We ran DFT-PBEsol on the titanium tantalum vanadium carbide TiTa₂VC₄ (R3m) and found that its electronic density of states near the Fermi level (within about 0.2 eV) is 0.383 states/eV per atom.
When the scandium tantalum sulfide ScTaS₄ (P2/m) is calculated with r2SCAN+D3(BJ), the compression modulus is 40 GPa.
When Ta5NbC3 (P31m) is calculated with DFT-HSE06, the electronic density of states near the Fermi level (within about 0.2 eV) is 0.213 states/eV per atom.
When M-fergusonite LuNbO₄ (+2% uniaxial strain parallel to [010]) is calculated with DFT-HSE06, the volume is 12.0 A^3/atom.
We ran EAM (force field) on Fe3Cu (Cmcm) and found that its VRH shear modulus G is 64.20 GPa, its VRH Young's modulus is 169.2 GPa, its largest normal-mode wavenumber at the simulation cell's Brillouin-zone center is 297.2 cm^-1, its ΔE relative to the P63/mmc configuration is -58.43 meV per atom, its Hill-averaged Poisson ratio is 0.318 and its polycrystalline P-wave velocity is 5.486 km s⁻¹.
We ran PET-OMat-S (machine-learned potential) on Mn4Co3Ni (Amm2) and found that its formation enthalpy is 0.03 eV/atom.
When the zirconium sulfide ZrS₃ (Cmcm) (+0.5% uniaxial strain parallel to [001]) is calculated with HSE06+D3, the volume is 21.5 A^3/atom.
When the silver bismuth telluride AgBiTe₂ (R3m) is calculated with RPA@r2SCAN (remark: doubtful: it includes the strain energy of another functional's geometry), the formation enthalpy is 0.03 eV/atom.
When TlAgPtF6 (P312) is calculated with WC, the hole conductivity effective mass (directional harmonic mean) is 3.303 m_e.
We ran rSCAN on the bismuth phosphide BiP (C2/m) (external pressure of 0.5 GPa) (remark: doubtful) and found that its average vF is 10.15 10⁵ m/s.
When intermetallic La₂AgAuSn₄ (Amm2) (cell parameters taken from La₂AgAuGa₄) is calculated with DFT-PBEsol, the electronic density of states near the Fermi level (within about 0.2 eV) is 0.456 states/eV per atom.
When PbGe₂Se₂Te (P3m1) is calculated with DFT-r2SCAN, the volume is 27.1 A^3/atom.